PBEsol run on tetragonal La2RhPt3Ge4 (P-4m2) finished: formation energy = -1.0 eV per atom
PBEsol run on D022 NbPd3, biaxially strained by +1.2% in the (001) plane finished: density of states within about 0.2 eV of the Fermi level = 0.480 states/eV per atom, mean Fermi velocity = 4.478 10⁵ m/s, energy relative to the unstrained cell = 3.977 meV/atom, mean in-plane stress, positive in tension = 3.582 GPa